First-principles data

FeCo₄Ga₃ in P4/mmm | r2SCAN meta-GGA (remark: doubtful) | spin polarisation near the Fermi level: 23.57 %
PtPdNi₆ in P4/mmm, Mn_Pd, sublattice concentration 1/4 | optPBE-vdW (remark: doubtful: it includes the strain energy of another functional's geometry) | substitution energy: -0.43 eV
SnGe₄Si in I4̄m2 | LAK | mean electron mass: 0.05 electron masses
SnPtS₂Te₂ in P3m1, Cl_S (site 1 of 2), sublattice concentration 1/8 | rVV10 (remark: doubtful: it relaxed to a cell whose proportions differ from the given one's by over 8%) | density of states within about 0.4 eV of the Fermi level: 0.476 states/eV per atom
zinc silicate(100) in I4̄2m, t_film = 11.8 Å | SCAN | ionization potential: 8.05 eV
Ca₃Ag₈ in Im3̄m, In_Ag (6-fold site), sublattice concentration 1/32 | HSE06 hybrid DFT | substitution energy: -0.45 eV
RhTeBr, isolated sheet | HISS | ionization potential: 6.83 eV
tellurium trioxide in P6₃22, vanadium atom occupying a Te lattice site, sublattice concentration 1/12 | HSE06 hybrid DFT (remark: doubtful: it includes the strain energy of another functional's geometry) | substitution energy: -2.30 eV
Pt₂SeSO₈ in Amm2 | HSE06 hybrid DFT | density: 7.366 g/cm³ | mean distance to the nearest neighbour: 1.793 Å | mean distance from Se to its 2 nearest neighbours: 1.680 Å | mean distance from S to its 2 nearest neighbours: 1.495 Å
Ni6Co5Al in Immm | DFT (PBEsol) | density: 8.829 g/cm³ | mean distance to the nearest neighbour: 2.419 Å | lattice constant a: 3.454 Å | lattice constant b: 7.058 Å | lattice constant c: 10.40 Å | mean distance from Co to its 12 nearest neighbours: 2.458 Å
Sr₃Ir₄Sn₄ in I4̄2m, V_Sr (q = 0), 33-atom supercell | r2SCAN meta-GGA | density of states within about 0.4 eV of the Fermi level: 0.491 states/eV per atom
GeAs₂Te₄ in R3̄m, vanadium atom occupying a Te lattice site (3-fold site), sublattice concentration 1/16 | r2SCAN+rVV10 (remark: doubtful: the moment doesn't fit the electron count, so bands are partly filled on this k-mesh) | calculated gap between filled and empty levels: 0.000 eV